Calculations on the reaction SiH2Cl2(g) → SiHCl2* + H* (dissociative adsorption) at the two atoms of one dimer (bare Si and bare Si) on clean strained Si(001)-(2×1), ε$_∥$ = −3.0% (2.22 nm² cell) with RPBE//r2SCAN+rVV10 (remark: not checked against measurements) yield an adsorption energy of the reactant before it reacts (negative values mean binding) of 0.18 eV and a reaction energy relative to the separated reactants of -1.56 eV. Calculations on the etch step (*O)3SiF + H2S(g) → (*O)2SiF(SH) + *OH (H2S breaking the Si-O back bond) on OH-terminated SiO$_2$(101) (α-cristobalite, single silanols, 4.9 OH nm⁻²) (1.63 nm² cell) with HSE06-D3(BJ)//r2SCAN+rVV10 with a ωB97M-V cluster correction (remark: not checked against measurements) yield a ΔE$_{ads}$ prior to reaction (< 0 when bound) of -0.49 eV and a reaction energy from separated reactants to product of 1.15 eV.